Simulation summary

a-InGaZnO (In:Ga:Zn = 1:4:1), O atom (bonded to 2 Ga and 1 Zn; 2.84 Å from the defect) at an O vacancy holding two H (charge +2; as one H on metal and a hydroxyl; the missing O was bonded to 1 In, 1 Ga and 1 Zn; nearest metals Ga at 2.1 Å, Zn at 2.2 Å, In at 2.7 Å, Ga at 2.8 Å and Zn at 3.1 Å)
functional: r²SCAN
remark: such values missed their lab check; a learned potential made the glass
C_Q(¹⁷O): 5.85 MHz
EFG asymmetry parameter η: 0.50

CH₂CCH* dissociation to CHCCH* + H* at the (100) surface of iridium
functional: harmonic transition-state theory on optB88-vdW//rev-vdW-DF2
remark: the same calculation in rev-vdW-DF2 missed its lab check on barriers
decadic logarithm of the forward rate coefficient in s⁻¹ at 200 °C: 0.8
decadic logarithm of the forward rate coefficient in s⁻¹ at 300 °C: 3.0
decadic logarithm of the forward rate coefficient in s⁻¹ at 400 °C: 4.5
log10 of the reverse rate coefficient in s⁻¹ per surface site at 300 °C, for unit coverages of the reacting species: 5.0

a-SiO₂ surface with OH coverage of 4.1 nm⁻², etch step (*O)2SiF2 + HCl(g) + NH3(g) → (*O)SiClF2 + *OH + NH3(g) (HCl breaking the Si-O back bond, with NH3 as the proton's relay; once the site has reacted with 1 HF), Si site with initial bond lengths Si-F 1.57, 1.58 Å and Si-O 1.60, 1.61 Å, breaking the 1.61 Å bond, 1.45 nm² cell
functional: r²SCAN+rVV10
remark: one patch of a glass that a learned potential made; one site of one small amorphous model; the surface is metastable, as it has a lower form
ZPE correction to the reaction energy (separated reactants → separated products): 0.12 eV

a-InGaZnO (In:Ga:Zn = 1:2:1), O atom (bonded to 1 In, 1 Ga and 1 Zn; 3.59 Å from the defect) at an O vacancy (charge +2; the missing O was bonded to 1 In, 1 Ga and 1 Zn; nearest metals In at 2.1 Å, Zn at 2.3 Å, Ga at 2.6 Å, Ga at 3.7 Å and Ga at 3.9 Å)
functional: r²SCAN
remark: such values missed their lab check; a learned potential made the glass
C_Q(¹⁷O): 5.85 MHz
EFG asymmetry parameter η: 0.10

non-crystalline In-Ga oxide of metal composition In:Ga = 1:5, O atom (neighbours Ga at 1.75 Å (which has 4 O), Ga at 1.76 Å (4 O); 1.56 Å from the defect) at an O vacancy (charge +2; the missing O was bonded to 2 Ga; nearest metals Ga at 2.7 Å, Ga at 2.7 Å, Ga at 2.9 Å, Ga at 2.9 Å and Ga at 3.4 Å), 1 eV broadening applied, energy calibrant: measured ZnO peak
functional: LAK with a full core hole on r²SCAN geometries
remark: not checked against measurements; a learned potential made the glass; includes a lasting rearrangement of the glass
O K-edge absorption cross section at the 1st of 4 peaks: 0.80 Mb
X-ray absorption cross-section σ at the 2nd of 4 O K-edge peaks: 0.85 Mb
O K-edge XANES intensity at the top of peak 3 of 4 (as a cross section): 0.50 Mb
O K-edge XAS intensity at the top of peak 4 of 4 (as a cross section): 0.41 Mb

bare monoclinic HfO2(-111), F atom (bonded to Xe, and to Hf of the surface) of intact adsorbed XeF2, coverage 0.76 per nm²
functional: r²SCAN+rVV10
remark: at best metastable, as a reacted form is lower
interatomic distance between bonded F and Xe atoms: 2.10 Å
interatomic distance of the F-Hf bond (adsorbate to substrate): 2.24 Å
height relative to the topmost heavy atom of the surface before adsorption: 0.8 Å

NH₂/NH-terminated β-Si₃N₄(0001) (6.0 NH₂ nm⁻², 6.0 NH nm⁻²), band of the rock of NH2 bonded to Si (the 2nd highest in wavenumber of 3 such; one mode per cell) at the reacting site after the step N-HfCl(NH2)2* + NH3 → N-Hf(NH2)3* + HCl (earlier: HfCl4 binds at N-H and loses Cl as HCl, then NH3 replaces the grafted group's Cl with NH2, releasing HCl (twice)), in-plane cell area of 1.5 nm²
functional: r²SCAN+rVV10
remark: not checked against measurements; the product may have lower forms
infrared intensity I_⊥ (per cell, field perpendicular to the surface plane): 6.9 km/mol

Si(100)-(2×1):H (one H per dimer atom), reaction Si-H* + SiH3(NMe2) → Si-SiH3* + HNMe2 (ligand exchange on a hydrogen-ended surface), in-plane supercell area of 1.18 nm²
functional: HSE06-D3(BJ)//r²SCAN+rVV10
remark: its k-points omit Γ, so the gap may be too wide
lowest unoccupied orbital energy of the slab on the vacuum scale after the step, once any gaseous product has left: -3.39 eV

zinc-blende Si₀.₅Ge₀.₅ in F-43m, manganese on the silicon site, an ordered alloy, charge -2, spin 5/2, about Td symmetry, nucleus: Si with 4 Ge at 2.37 to 2.41 Å, 3.94 Å from the atom with the most spin, mean of 12 alike
functional: HSE06
remark: the isotropic part lacks core polarization
²⁹Si A-tensor principal component of least magnitude: -4.14 MHz
intermediate-magnitude principal value of the ²⁹Si hyperfine tensor: -4.25 MHz
silicon-29 hyperfine interaction along the principal axis of strongest coupling: -5.30 MHz

reaction Hf(NH3)CpCl3* → HfCpCl3* + NH3* on Hf/N-terminated HfN(100)
functional: harmonic transition-state theory on r²SCAN+rVV10//rev-vdW-DF2
remark: the same calculation in rev-vdW-DF2 missed its lab check on barriers; an adsorbate's ring lies on the surface, and has nearly left its metal; the barrier may be far too high, as the path may not begin at the reactant's lowest pose
decadic logarithm of the forward rate coefficient in s⁻¹ at 200 °C: 0.5
decadic logarithm of the forward rate coefficient in s⁻¹ at 300 °C: 2.7
decadic logarithm of the forward rate coefficient in s⁻¹ at 400 °C: 4.2

gas-phase reaction CH2CCHNCH2 → CH2NCHCCH + H
functional: ωB97M-V//PBE0-D3(BJ)
remark: not checked against measurements
reaction enthalpy Δ_rH at T = 298 K: 353.9 kJ mol⁻¹

a-InGaZnO (In:Ga:Zn = 2:1:3), In atom (bonded to 5 O; 3.75 Å from the defect) at an O vacancy (charge 0; the missing O was bonded to 1 In and 3 Zn; nearest metals In at 1.4 Å, Zn at 1.9 Å, Zn at 2.0 Å, Zn at 2.2 Å and Zn at 3.2 Å)
functional: HSE06 on r²SCAN geometries
remark: such values missed their lab check, which had only other elements; a learned potential made the glass; the sign means little, as η is near 1
¹¹⁵In NQCC (C_Q): -156 MHz

solid Ti2(thd)2(OiPr)6, molecular crystal, space group P-1, 1 formula unit per primitive cell, hypothetical packing copied from the Hf analogue, an ordered model of a disordered crystal
functional: rev-vdW-DF2
mass density: 1.205 g/cm3
lowest optic mode frequency at the Brillouin-zone centre: 34 cm-1

GaN, manganese on the gallium site complexed with scandium on the gallium site, charge +1, spin 3/2, about Cs symmetry, nucleus: Ga with 4 N at 1.93 to 2.01 Å, 3.15 Å from the atom with the most spin, mean of 2 alike
functional: DD-PBE0 on HSE06 geometries
remark: the isotropic part lacks core polarization
Fermi contact term for ⁶⁹Ga: 20.6 MHz
⁶⁹Ga anisotropic hyperfine parameter b (A∥ = a + 2b): 1.32 MHz

polar orthorhombic (space group No. 29) HfO₂ with Ca on 3.12% of cation sites, compensating V_O on 1.56% and uncompensated V_O on 1.56% of O sites, unstressed, disorder represented by a single Hf₃₁CaO₆₂ quasirandom cell
functional: r²SCAN+rVV10
mean BEC of Ca: 2.61 e
mean BEC of Hf: 5.12 e
mean BEC of O: -2.60 e

reaction RhCp(CO)2* → RhCp(CO)* + CO* on Rh(211)
functional: RPBE//rev-vdW-DF2
remark: the path may not begin at the reactant's pose; it probably has a faster way to split
transition-state level on the energy profile, with the gas-phase reactant as zero: -2.45 eV

beta-CSi, iron on the silicon site, charge state +2, 2 unpaired electrons, free-carrier scattering neglected, defect concentration 1 × 10²⁰ cm⁻³
functional: PBEsol (partly with r²SCAN force constants) + T-matrix and Boltzmann transport
remark: the same calculation in r2SCAN missed its lab check on dopants that give free carriers; the defect's scattering is probably a little low; leaves out scattering by the defect's spin or reorientation; may not be converged in the phonon mesh; from a small supercell, whose images affect the defect strongly
lattice thermal conductivity (LTC) at T = 200 K: 378 W m⁻¹ K⁻¹
lattice thermal conductivity (LTC) at T = 400 K: 185 W m⁻¹ K⁻¹
lattice thermal conductivity (LTC) at T = 600 K: 128 W m⁻¹ K⁻¹

InP in F-43m, ordered alloy formed by replacing 1 out of every 8 In atoms with B, charge-neutral In₇BP₈ cell with F-43m symmetry, sheared on the (111) plane in the [11-2] direction, remaining stresses relaxed to zero
functional: r²SCAN
shear component of the Cauchy stress at an imposed shear strain of 1.4%: 0.42 GPa
shear component of the Cauchy stress at an imposed shear strain of 3.5%: 0.98 GPa
shear component of the Cauchy stress at an imposed shear strain of 7%: 1.82 GPa
shear component of the Cauchy stress at an imposed shear strain of 10.5%: 2.53 GPa
shear component of the Cauchy stress at an imposed shear strain of 14%: 3.11 GPa
shear component of the Cauchy stress at an imposed shear strain of 17.5%: 3.57 GPa

clean RuO₂(110) slab, etch step *Ru + *OH + HF(g) → *Ru-F + H2O(g) (HF turning OH into H2O; once the site has reacted with 1 HF), surface area of 1.18 nm² per cell
functional: RPBE//r²SCAN+rVV10
remark: not checked against measurements; a better way to the gas may need less; its electronic state is in doubt; r2SCAN+rVV10's magnetism here may be an artefact
desorption energy of the product molecule: 1.42 eV

bare Mo(110) surface, band of the rock of CH3 bonded to three Mo (the lower in wavenumber of 2 such; one mode per cell) at the reacting site after the step OMe* → O* + CH3* (earlier: OMe is adsorbed alone), in-plane cell area of 1.1 nm²
functional: r²SCAN+rVV10
remark: such values missed their lab check in r2SCAN+rVV10; the product may have lower forms
band position (harmonic approximation): 513 cm-1

m-HfO₂(010) sandwiched by W(110) electrodes, O atom (bonded to 1 Si at 1.86 Å and 3 W at 2.09 to 2.31 Å; bonded to the added Si; 1.4 Å outside the electrode's outer plane) at Si on Hf's site (2.8 Å into the monoclinic HfO2(010) from the electrode's outer plane) in a stack
functional: LAK ΔSCF on r²SCAN geometries
remark: atoms' shifts narrowly missed their lab check; one small model of the interface; includes a wider rearrangement of the stack; atoms move off their sites
O 1s binding energy shift with respect to the same atom without the defect: 0.42 eV

N-on-O substitutional defect near the amorphous Al₂O₃/amorphous InGa₃Zn₂O₈ heterointerface, 1.8 Å deep in the a-Al₂O₃ layer measured from interface 1, bonded to 2 Al and 1 Ga
functional: r²SCAN
remark: one site in one model; a metastable level in HSE06; the glass itself may hold the carrier; includes a wider rearrangement of the stack; the same calculation in HSE06 missed its lab check
E(+2/0) − E_V, with E_V of amorphous InGa₃Zn₂O₈: 0.87 eV

a-InGaZnO (In:Ga:Zn = 1:1:4), Zn atom (bonded to 4 O; 3.83 Å from the defect) at an O vacancy holding one H (charge +1; as H on metal; the missing O was bonded to 2 In and 2 Zn; nearest metals In at 1.9 Å, Zn at 2.0 Å, Zn at 2.2 Å, In at 3.0 Å and Ga at 3.0 Å)
functional: r²SCAN
remark: such values missed their lab check; a learned potential made the glass
nuclear quadrupole coupling constant C_Q of ⁶⁷Zn: 21.5 MHz
EFG asymmetry parameter η: 0.15

C₂SiTi₃ in P6₃/mmc, rhodium interstitial
functional: RPBE on r²SCAN geometries
remark: not checked against measurements
solution energy of Rh relative to bulk Rh: 0.10 eV